With r2SCAN meta-GGA, we obtain for Sc3O2N(103) (Immm, No. 71) a work function of 2.11 eV.

Calculations on MgZrN2 (I4_1/amd, No. 141) with r2SCAN meta-GGA yield a κL along the highest-κ direction at room temperature (r2SCAN, BTE) of 13.10 W m⁻¹ K⁻¹ and an increase in κL from natural abundance to isotopically pure at room temperature in r2SCAN of 2.1 %.

With r2SCAN+rVV10, we obtain for Sc4As3Te (Cmmm) a theoretical energy gap of 0.00 eV.

With r2SCAN meta-GGA, we obtain for ZrNbSn (I4/mmm, No. 139) a calculated density of 7.89 g/cc, an energy relative to the most stable decomposition products of -10 meV/atom, a cohesive energy of 5.59 eV per atom and an electronic density of states at the Fermi level N(EF) of 0.50 per eV per atom.

With r2SCAN meta-GGA, we obtain for olivine-type Mg2SiS4 a volume of 20.0 Å³/atom.

With r2SCAN meta-GGA, we obtain for Ca5TaN5 (Pbcm, No. 57) a theoretical energy gap of 1.98 eV.

With HSE06 hybrid DFT, we obtain for Ag2HgGeTe4 (I-4, No. 82) a 300 K lattice thermal conductivity (LTC) along a from the Peierls–Boltzmann equation using HSE06 of 0.80 W m⁻¹ K⁻¹, a BTE-calculated LTC along the b axis at room temperature using HSE06 of 0.80 W m⁻¹ K⁻¹, a c-axis κl at room temperature obtained by solving the BTE at the HSE06 level of 0.77 W m⁻¹ K⁻¹, a phonon MFP at 50% of cumulative κL at room temperature from the HSE06 Boltzmann transport equation of 55.4 nm, a HSE06-BTE average κ_lat at room temperature with no isotope scattering of 0.79 W m⁻¹ K⁻¹ and a 4ph share of the total scattering rate of heat-carrying phonons at room temperature (HSE06 phonon BTE) of 26.8 %.

With PBE0, we obtain for BiAl(BO3)2 (R-3, No. 148) a theoretical energy gap of 6.33 eV.

With rev-vdW-DF2, we obtain for gamma-KNO3 a calculated density of 2.23 g/cc and an energy relative to the most stable decomposition products of -138 meV/atom. When KNO3 (Pnma) is measured, the density is 2.1 g/cm³ (specific gravity).

With r2SCAN meta-GGA, we obtain for CrCo2 (Cmcm) a net magnetization of 0.00 Bohr magnetons per atom.

With HSE06 hybrid DFT, we obtain for Rb2AgLuF6 (I4/m, No. 87) a volume of 18.8 Å³/atom.

With r2SCAN meta-GGA, we obtain for Sc8C2N3(310) (C2/m, No. 12) a γ_surf of 1.43 J m-2.

Calculations on HfCo3Al2 (P-3m1, No. 164) with G0W0@r2SCAN yield a hot-electron lifetime at 2 eV (G0W0) of 6.3 fs, a G₀W₀ IMFP for 2 eV electrons of 1.72 nm, a G₀W₀ IMFP for 5 eV electrons of 1.2 nm, a quasihole lifetime at 2 eV from one-shot GW of 6.2 fs and a hot-hole inelastic mean free path λh at 2 eV from one-shot GW of 0.4 nm.

Calculations on the (100) surface of beta1-NiZn (P4/mmm) (no spin) with r2SCAN meta-GGA yield a work function of 3.98 eV.

Calculations on NbMo4 (C2/m) with r2SCAN meta-GGA yield a √⟨v_F²⟩ of 8.58 10⁵ m/s, a ħω_p,a of 7.65 eV, an ωp (E ∥ b) of 7.55 eV and a c-axis plasma frequency of 7.79 eV.

Calculations on KLaSe2(10-17) (R-3m, No. 166) with r2SCAN meta-GGA yield a γ_surf of 0.41 J m-2.

With Boltzmann equation in the hybrid HSE06, we obtain for rutile MnF2 (P42/mnm) (temperature: 300) (remark: without scattering by spins) a direction-averaged lattice thermal conductivity κ_lat at room temperature from the HSE06 phonon BTE of 7.50 W m⁻¹ K⁻¹, a phonon thermal conductivity κph in the direction where it is lowest, from the Boltzmann equation with HSE06 at room temperature of 6.49 W m⁻¹ K⁻¹ and a HSE06 Boltzmann-transport lattice thermal conductivity anisotropy (highest/lowest direction) at room temperature of 1.46. Measurements on it find a thermal conductivity of 7.7 W/(m K) (single crystal, along a, 300 K).

With r2SCAN+rVV10, we obtain for Ca3Se2S (Cc, No. 9) a shear modulus of elasticity of 6 GPa and a Young's modulus of 16 GPa.

Calculations on Zr3GeO8(001) (I-42m, No. 121) with r2SCAN meta-GGA yield a γ_surf of 1.34 J m-2.

Calculations on NaNb3O6 (Immm) (temperature: 300) with Boltzmann equation in r2SCAN yield a mean relative phonon linewidth at room temperature (BTE, r2SCAN) of 1.64 % and a Wigner coherence term as a fraction of the total lattice thermal conductivity at room temperature (r2SCAN, Boltzmann transport) of 5.29 %.

With r2SCAN with the coupling to phonons, we obtain for D011 NiAl3 a Sommerfeld coefficient γ (r2SCAN, SOC-corrected where applicable) of 3.41 mJ/(mol K²).

With r2SCAN+U, we obtain for Li2MnF6 (P42/mnm) a r2SCAN+U BTE phonon MFP at 50% thermal conductivity accumulation at room temperature of 9.4 nm, a four-phonon contribution to the total scattering rate of heat-carrying phonons at room temperature (BTE, r2SCAN+U) of 13.8 % and a gain in phonon thermal conductivity at room temperature with a single isotope per element (r2SCAN with a Hubbard U) of 0.26 %.

Calculations on Sm2Ir2Cu(011) (Immm, No. 71) with r2SCAN meta-GGA yield a γ_surf of 1.42 J m-2.

Calculations on La2CF (R-3m, No. 166) with r2SCAN meta-GGA yield a MFP below which phonons contribute 50% of κ_lat at room temperature (r²SCAN, BTE) of 15.6 nm and a Γ_4ph/Γ_total of heat-carrying phonons at room temperature (r2SCAN, BTE) of 13.0 %.

Calculations on Ir3Se8 (R-3, No. 148) with optB86b-vdW yield a net magnetization of 0.00 Bohr magnetons per atom.

Calculations on BaNd2ZnS5 (I4/mcm, No. 140) with r2SCAN meta-GGA yield a κL along a at room temperature (BTE, r2SCAN) of 1.42 W m⁻¹ K⁻¹, a phonon thermal conductivity along b at room temperature from r²SCAN Boltzmann transport calculations of 1.42 W m⁻¹ K⁻¹, a lattice thermal conductivity along [001] at room temperature obtained by solving the BTE with r2SCAN force constants of 1.37 W m⁻¹ K⁻¹, a MFP below which phonons contribute 50% of κ_lat at room temperature (r²SCAN, BTE) of 19.1 nm, an isotropic average of the lattice thermal conductivity tensor at room temperature without isotopic disorder (phonon Boltzmann equation, r2SCAN meta-GGA) of 1.41 W m⁻¹ K⁻¹ and a Γ_4ph/Γ_total of heat-carrying phonons at room temperature (r2SCAN, BTE) of 9.0 %.

Calculations on Sm(CO3)(OH) (P2_12_12_1, No. 19) with HSE06 hybrid DFT (remark: 4f levels left out) yield a theoretical energy gap of 7.38 eV.

With r2SCAN meta-GGA, we obtain for Cu2MgSnS4 (P-42m, No. 111) an E_form of -0.73 eV per atom.

With Meep, on r2SCAN+U with the gap of HSE06, we obtain for Cu2VO3(AsO4) (Cc, No. 9) (gap: HSE06, wavelength: 319, period: 87, width: 26, height: 131) an extinction ratio of the wire grid at 319 nm of 1.5 dB and a transmission of the wire grid at 319 nm of 92 %.

Calculations on Hf2TcAl (P4/mmm, No. 123) with r2SCAN meta-GGA yield a volume of 17.9 Å³/atom.

With r2SCAN meta-GGA, we obtain for Ca2AlTiO5 (Ima2, No. 46) a shear modulus of elasticity of 66 GPa and a Young's modulus of 171 GPa.

With HSE06 hybrid DFT, we obtain for Sr2Ag5ScS6 (C2/m) a theoretical energy gap of 2.06 eV.